Simulation summary

When Be on Al's site at the Sb core of the 30° Shockley partial in AlSb [F-43m] (Burgers vector 1/6⟨112⟩, line along ⟨110⟩, glide plane (111), core structure: glide set, with its core atoms paired along the line, one defect per 17.5 Å of line) is calculated with r²SCAN, the nearest-neighbor distance of Be in bulk, q = -1 is 2.50 Å and the q_Löwdin(Be), bulk, defect charge -1 is 1.30 e.